{"formula": "TaNb₃Au₈", "sg": "Immm", "xc": "r2SCAN", "density of states within about 0.4 eV of the Fermi level [states/eV per atom]": 0.326, "shear modulus (Hill average) [GPa]": 70.15, "Young's modulus (Hill average) [GPa]": 188.4, "energy of mixing from NbAu2 and TaAu2 in the P6/mmm structure [meV/atom]": -1.336, "Poisson's ratio (Hill average)": 0.343, "longitudinal speed of sound in a polycrystal [km/s]": 4.228}
{"formula": "zinc hexafluorotitanate (11-20)", "sg": "R-3", "case": "t_film = 13.3 Å", "xc": "HISS", "remark": "doubtful: it includes the strain energy of another functional's geometry", "surface energy [J/m²]": 0.80}
{"formula": "LiCd₃Ti₄Al₄Ga₄", "sg": "Fmm2", "xc": "HSE06", "energy of formation [eV per atom]": -0.27}
{"formula": "SnSb₂Te₄", "sg": "R-3m", "case": "hafnium atom occupying an antimony lattice site (Hf_Sb), 1/8 substitution", "xc": "rMS-RPBEl", "remark": "doubtful: it includes the strain energy of another functional's geometry", "substitution energy [eV]": -1.24}